Computed values

WMoS2Te2 (R3m)
functional: r²SCAN+rVV10
unit-cell edge length a: 3.351 Å
unit-cell parameter c: 40.23 Å